First-principles data

With transition-state theory on rev-vdW-DF2//r2SCAN+rVV10, we obtain for the reaction [C5H6O2]H* + HfCl4 → [C5H6O2]HfCl3* + HCl at a full inhibitor layer of acetylacetone (enol) (bound by Hacac → C5H7O2* + ½ H2; 2.5 per nm²) on bare Ru(0001) surface (1.57 nm² cell, gas at 10 Pa) (remark: not checked against measurements; with estimated vibrations) a log10 of the net rate per site in s⁻¹, ignoring competing reactions (150 °C) of -4.6, a log10 of the net rate per site in s⁻¹, ignoring competing reactions (250 °C) of -3.8 and a log10 of the net rate per site in s⁻¹, ignoring competing reactions (350 °C) of -3.3.
Calculations on the reaction N-H* + HfCl4 → N-HfCl3* + HCl at a full inhibitor layer of 2,2,6,6-tetramethyl-3,5-heptanedione (enol) (bound by Hthd + NH2* → C11H19O2* + NH3; 1.7 per nm²), less one molecule per cell, on amorphous Si3N4 with 4.3 NH2 and 4.3 NH per nm² (1.16 nm² cell, gas at 10 Pa) with transition-state theory on r2SCAN+rVV10 (remark: not checked against measurements; its edge-sharing tetrahedra may be unusually reactive; one patch of a glass that a learned potential made; the reference layer relaxed to a lower form; the slab has a lower form; with estimated vibrations) yield a log10 of the net rate per site in s⁻¹, ignoring competing reactions (150 °C) of -1.7, a log10 of the net rate per site in s⁻¹, ignoring competing reactions (250 °C) of 1.1 and a log10 of the net rate per site in s⁻¹, ignoring competing reactions (350 °C) of 3.0.